DFT (r2SCAN) run on Ta2V3Nb (No. 166) finished: near-Fermi-level density of states (DOS, window half-width ≈ 0.2 eV) = 1.096 states/eV per atom, direction-averaged Drude plasma frequency = 3.238 eV, free-carrier plasma energy in the ab plane = 2.981 eV, Drude plasma energy ħω_p along the c axis = 3.700 eV, direction-averaged ρλ = 12.33 10⁻¹⁶ Ω m², resistivity–mean free path product in the basal plane = 13.76 10⁻¹⁶ Ω m²